Computed values

According to r2SCAN+rVV10, hexagonal Lu4PbC2Sb [P63/mmc] has a volumetric mass density of 10.74 g cm⁻³, an E_compound − E_competing phases of 19 meV per atom, a cohesive energy of the solid of 5.74 eV/atom and a N(EF) of 0.23 per eV per atom. According to DFT (r2SCAN), tetragonal CaSb2O4 [P42/mbc] has a volumetric mass density of 4.40 g cm⁻³ and a cohesive energy of the solid of 4.62 eV/atom. At the DFT (r2SCAN) level, cubic VMnOs2 [Fm-3m] shows a volumetric mass density of 14.88 g cm⁻³, a cohesive energy of the solid of 6.27 eV/atom and a N(EF) of 0.48 per eV per atom. At the r2SCAN+rVV10 level, tetragonal Cd2SbI [I-42d] shows a volumetric mass density of 5.30 g cm⁻³, an E_compound − E_competing phases of 48 meV per atom and a cohesive energy of the solid of 1.99 eV/atom. According to DFT (r2SCAN), monoclinic Na2TaSbO6 [P21/c] has a volumetric mass density of 6.41 g cm⁻³, an E_compound − E_competing phases of 11 meV per atom and a cohesive energy of the solid of 5.30 eV/atom. At the DFT (r2SCAN) level, trigonal Po2TeO6 [P-3m1] shows a volumetric mass density of 8.94 g cm⁻³, an E_compound − E_competing phases of 202 meV per atom and a cohesive energy of the solid of 3.51 eV/atom. According to r2SCAN+rVV10, trigonal BiTeI [P-3m1] has a volumetric mass density of 6.68 g cm⁻³, an E_compound − E_competing phases of -30 meV per atom and a cohesive energy of the solid of 2.58 eV/atom. In the lab, BiTeI (P3m1) shows a density of 6.91 g/cm³. At the rev-vdW-DF2 level, tetragonal MgC2 [P42/mnm] shows a volumetric mass density of 2.10 g cm⁻³ and an E_compound − E_competing phases of 350 meV per atom. As measured, it has a density of 2.1 g/cm³ (tetragonal). According to DFT (r2SCAN), monoclinic PbCu2O2 [C2/c] has a volumetric mass density of 8.09 g cm⁻³, an E_compound − E_competing phases of 13 meV per atom and a cohesive energy of the solid of 4.03 eV/atom. At the DFT (r2SCAN) level, cubic TiMnFeCo [F-43m] shows a volumetric mass density of 7.22 g cm⁻³, a cohesive energy of the solid of 4.49 eV/atom and a N(EF) of 0.792 per eV per atom. According to r2SCAN+rVV10, RbVCl6 [F-43m] has a volumetric mass density of 2.57 g cm⁻³, an E_compound − E_competing phases of 42 meV per atom and a cohesive energy of the solid of 3.25 eV/atom. At the r2SCAN+rVV10 level, monoclinic YAl2AsSe6 [Pc] shows a volumetric mass density of 4.32 g cm⁻³, an E_compound − E_competing phases of 40 meV per atom and a cohesive energy of the solid of 4.15 eV/atom. According to DFT (r2SCAN), tetragonal LaYO2Te [P4/nmm] has a volumetric mass density of 6.18 g cm⁻³, an E_compound − E_competing phases of 16 meV per atom and a cohesive energy of the solid of 6.46 eV/atom. At the DFT (r2SCAN) level, RbH2AsO4 [Fdd2] shows a volumetric mass density of 3.28 g cm⁻³, an E_compound − E_competing phases of -24 meV per atom and a cohesive energy of the solid of 3.92 eV/atom. Measurements on RbH2AsO4 (I-42d) find a density of 3.28 g/cm³ (single crystal). At the DFT (PBE) level, BaCaGe [P63/mmc] shows a volumetric mass density of 4.22 g cm⁻³, an E_compound − E_competing phases of 165 meV per atom, a cohesive energy of the solid of 2.94 eV/atom and a N(EF) of 0.09 per eV per atom. According to DFT (r2SCAN), cubic NbTc [Fd-3m] has a volumetric mass density of 9.96 g cm⁻³, an E_compound − E_competing phases of 263 meV per atom, a cohesive energy of the solid of 6.51 eV/atom and a N(EF) of 0.77 per eV per atom. At the r2SCAN+rVV10 level, rhombohedral HgIn2Se2 [R-3m] shows a volumetric mass density of 6.35 g cm⁻³ and a cohesive energy of the solid of 2.72 eV/atom. At the DFT (r2SCAN) level, Heusler ScPd2In [Fm-3m] shows a volumetric mass density of 8.88 g cm⁻³, an E_compound − E_competing phases of -49 meV per atom, a cohesive energy of the solid of 4.54 eV/atom and a N(EF) of 0.48 per eV per atom. According to r2SCAN+rVV10, trigonal Ca2Tl9N [P-3m1] has a volumetric mass density of 10.02 g cm⁻³, an E_compound − E_competing phases of 22 meV per atom, a cohesive energy of the solid of 2.80 eV/atom and a N(EF) of 0.41 per eV per atom. At the DFT (r2SCAN) level, Fe2TiSi [I4/mmm] shows a volumetric mass density of 6.92 g cm⁻³ and a cohesive energy of the solid of 5.14 eV/atom. At the r2SCAN+rVV10 level, tetragonal K2NbOBr5 [P4mm] shows a volumetric mass density of 3.93 g cm⁻³, an E_compound − E_competing phases of 117 meV per atom, a cohesive energy of the solid of 3.75 eV/atom and a N(EF) of 0.30 per eV per atom. At the DFT (PBEsol) level, rhombohedral Li4(O2)F3 [R-3m] shows a volumetric mass density of 2.58 g cm⁻³ and a N(EF) of 0.08 per eV per atom. At the DFT (r2SCAN) level, orthorhombic CoSbTe [Pmn21] shows a volumetric mass density of 8.16 g cm⁻³, an E_compound − E_competing phases of -21 meV per atom, a cohesive energy of the solid of 3.36 eV/atom and a N(EF) of 0.23 per eV per atom. Experiment gives CoSbTe (marcasite type, Pnnm) a density of 8.11 g/cm³ (298 K, X-ray density). According to DFT (r2SCAN), rhombohedral H3SI [R3m] has a volumetric mass density of 2.87 g cm⁻³, an E_compound − E_competing phases of -32 meV per atom and a cohesive energy of the solid of 2.38 eV/atom.